Calculated properties

amorphous Al2O3 surface bearing 7.2 OH groups per nm², MoO2Cl2 adsorbed on a full inhibitor layer of 1,2-ethanedithiol (bound by ethanedithiol + OH* → C2H5S2* + H2O; 2.7 per nm²), cell footprint 1.11 nm²
functional: transition-state theory on optB88-vdW//r²SCAN+rVV10
remark: not checked against measurements; one patch of a glass that a learned potential made; the slab has a lower form; with estimated vibrations
Arrhenius activation energy of molecular desorption at 400 °C: 1.02 eV
base-10 logarithm of the rate constant for desorption of the intact molecule in s⁻¹ at 250 °C: 8.8
base-10 logarithm of the rate constant for desorption of the intact molecule in s⁻¹ at 400 °C: 11.0
base-10 logarithm of the rate constant for desorption of the intact molecule in s⁻¹ at 550 °C: 12.4

clean Ru(0001) surface, bis(ethylcyclopentadienyl)ruthenium adsorbed on a full inhibitor layer of methoxytrimethylsilane (bound by SiMe3(OMe) → SiC4H11O* + ½ H2; 2.5 per nm²), less one molecule per cell,, cell footprint 1.57 nm²
functional: transition-state theory on rev-vdW-DF2//r²SCAN+rVV10
remark: not checked against measurements; with estimated vibrations
Arrhenius activation energy of molecular desorption at 250 °C: 0.67 eV
base-10 logarithm of the rate constant for desorption of the intact molecule in s⁻¹ at 150 °C: 10.2
base-10 logarithm of the rate constant for desorption of the intact molecule in s⁻¹ at 250 °C: 11.7
base-10 logarithm of the rate constant for desorption of the intact molecule in s⁻¹ at 350 °C: 12.8

OH-covered Cu2O(100) (5.6 bridging OH per nm²), a model for native Cu oxide, tetrakis(dimethylamido)hafnium adsorbed on a full inhibitor layer of bis(dimethylamino)dimethylsilane (bound by SiMe2(NMe2)2 + H* → SiC4H12N* + C2H7N; 1.4 per nm²), less one molecule per cell,, cell footprint 1.43 nm²
functional: transition-state theory on HSE06-D3(BJ)//r²SCAN+rVV10
remark: not checked against measurements; with estimated vibrations
Arrhenius activation energy of molecular desorption at 250 °C: 1.53 eV
base-10 logarithm of the rate constant for desorption of the intact molecule in s⁻¹ at 150 °C: 4.1
base-10 logarithm of the rate constant for desorption of the intact molecule in s⁻¹ at 250 °C: 7.6
base-10 logarithm of the rate constant for desorption of the intact molecule in s⁻¹ at 350 °C: 9.9

amorphous SiO2 surface bearing 4.1 OH groups per nm², MoO2Cl2 adsorbed on a full inhibitor layer of butylphosphonic acid (bound by BuPO3H2 + OH* → PC4H10O3* + H2O; 3.4 per nm²), less one molecule per cell,, cell footprint 1.45 nm²
functional: transition-state theory on HSE06-D3(BJ)//r²SCAN+rVV10
remark: not checked against measurements; one patch of a glass that a learned potential made; the slab has a lower form; with estimated vibrations
Arrhenius activation energy of molecular desorption at 400 °C: 1.28 eV
base-10 logarithm of the rate constant for desorption of the intact molecule in s⁻¹ at 250 °C: 4.9
base-10 logarithm of the rate constant for desorption of the intact molecule in s⁻¹ at 400 °C: 7.7
base-10 logarithm of the rate constant for desorption of the intact molecule in s⁻¹ at 550 °C: 9.4

amorphous HfO2 surface bearing 6.7 OH groups per nm², dichlorobis(cyclopentadienyl)hafnium adsorbed on a full inhibitor layer of (dimethylamino)trimethylsilane (bound by SiMe3(NMe2) + H* → SiC3H9* + C2H7N; 2.5 per nm²), less one molecule per cell,, cell footprint 1.19 nm²
functional: transition-state theory on optB88-vdW//r²SCAN+rVV10
remark: not checked against measurements; one patch of a glass that a learned potential made; with estimated vibrations
Arrhenius activation energy of molecular desorption at 250 °C: 1.19 eV
base-10 logarithm of the rate constant for desorption of the intact molecule in s⁻¹ at 150 °C: 3.4
base-10 logarithm of the rate constant for desorption of the intact molecule in s⁻¹ at 250 °C: 6.1
base-10 logarithm of the rate constant for desorption of the intact molecule in s⁻¹ at 350 °C: 8.0

bare TiN(100), tricarbonyl(trimethylenemethane)ruthenium adsorbed on a full inhibitor layer of trimethoxy(propyl)silane (bound by Si(nPr)(OMe)3 → SiC5H13O2* + CH3O*; 1.7 per nm²), less one molecule per cell,, 1.78 nm² cell
functional: transition-state theory on rev-vdW-DF2//r²SCAN+rVV10
remark: not checked against measurements; with estimated vibrations
Arrhenius activation energy of molecular desorption at 250 °C: 1.18 eV
base-10 logarithm of the rate constant for desorption of the intact molecule in s⁻¹ at 150 °C: 5.3
base-10 logarithm of the rate constant for desorption of the intact molecule in s⁻¹ at 250 °C: 8.0
base-10 logarithm of the rate constant for desorption of the intact molecule in s⁻¹ at 350 °C: 9.8

bare C54-TiSi2(001), MoCl5 adsorbed on a full inhibitor layer of butylphosphonic acid (bound by BuPO3H2 → PC4H10O3* + H*; 3.8 per nm²), less one molecule per cell,, 1.57 nm² cell
functional: transition-state theory on rev-vdW-DF2//r²SCAN+rVV10
remark: not checked against measurements; the adsorbed precursor is ionized, so this holds only at about one per cell; the slab has a lower form; with estimated vibrations
Arrhenius activation energy of molecular desorption at 400 °C: 1.57 eV
base-10 logarithm of the rate constant for desorption of the intact molecule in s⁻¹ at 250 °C: 1.7
base-10 logarithm of the rate constant for desorption of the intact molecule in s⁻¹ at 400 °C: 5.1
base-10 logarithm of the rate constant for desorption of the intact molecule in s⁻¹ at 550 °C: 7.2

clean Mo(110) surface, (ethylcyclopentadienyl)(pyrrolyl)ruthenium adsorbed, cell footprint 1.12 nm²
functional: transition-state theory on rev-vdW-DF2//r²SCAN+rVV10
remark: this method missed its lab check on desorption; the adsorbed molecule has a nearly broken bond
Arrhenius activation energy of molecular desorption at 250 °C: 4.25 eV
base-10 logarithm of the rate constant for desorption of the intact molecule in s⁻¹ at 150 °C: -32.5
base-10 logarithm of the rate constant for desorption of the intact molecule in s⁻¹ at 250 °C: -22.8
base-10 logarithm of the rate constant for desorption of the intact molecule in s⁻¹ at 350 °C: -16.3
base-10 logarithm of the rate constant for desorption of the intact molecule in s⁻¹ at 450 °C: -11.6

a-WO3 with 4.1 OH/nm² (W native oxide model), HfCl4 adsorbed on a full inhibitor layer of acetic acid (bound by AcOH + OH* → C2H3O2* + H2O; 3.4 per nm²), cell footprint 1.46 nm²
functional: transition-state theory on rev-vdW-DF2//r²SCAN+rVV10
remark: not checked against measurements; one patch of a glass that a learned potential made; with estimated vibrations
Arrhenius activation energy of molecular desorption at 250 °C: 1.09 eV
base-10 logarithm of the rate constant for desorption of the intact molecule in s⁻¹ at 150 °C: 5.3
base-10 logarithm of the rate constant for desorption of the intact molecule in s⁻¹ at 250 °C: 7.8
base-10 logarithm of the rate constant for desorption of the intact molecule in s⁻¹ at 350 °C: 9.5

amorphous TiO2 with 4.1 OH per nm², MoCl5 adsorbed on a full inhibitor layer of acetylacetone (enol) (bound by Hacac + OH* → C5H7O2* + H2O; 2.0 per nm²), 1.46 nm² cell
functional: transition-state theory on HSE06-D3(BJ)//r²SCAN+rVV10
remark: not checked against measurements; one patch of a glass that a learned potential made; with estimated vibrations
Arrhenius activation energy of molecular desorption at 400 °C: 0.99 eV
base-10 logarithm of the rate constant for desorption of the intact molecule in s⁻¹ at 250 °C: 7.0
base-10 logarithm of the rate constant for desorption of the intact molecule in s⁻¹ at 400 °C: 9.1
base-10 logarithm of the rate constant for desorption of the intact molecule in s⁻¹ at 550 °C: 10.5

clean W(110) surface, tetrakis(tert-butoxo)hafnium adsorbed on a full inhibitor layer of pyridine (bound by pyridine → C5H4N* + ½ H2; 4.7 per nm²), cell footprint 1.48 nm²
functional: transition-state theory on optB88-vdW//r²SCAN+rVV10
remark: not checked against measurements; with estimated vibrations
Arrhenius activation energy of molecular desorption at 250 °C: 1.12 eV
base-10 logarithm of the rate constant for desorption of the intact molecule in s⁻¹ at 150 °C: 7.4
base-10 logarithm of the rate constant for desorption of the intact molecule in s⁻¹ at 250 °C: 10.0
base-10 logarithm of the rate constant for desorption of the intact molecule in s⁻¹ at 350 °C: 11.7

clean Cu(111) surface, (cyclopentadienyl)tris(dimethylamido)hafnium adsorbed, cell footprint 0.88 nm²
functional: transition-state theory on optB88-vdW//r²SCAN+rVV10
remark: not checked against measurements; crowded by its periodic images
Arrhenius activation energy of molecular desorption at 250 °C: 0.94 eV
base-10 logarithm of the rate constant for desorption of the intact molecule in s⁻¹ at 150 °C: 10.1
base-10 logarithm of the rate constant for desorption of the intact molecule in s⁻¹ at 250 °C: 12.3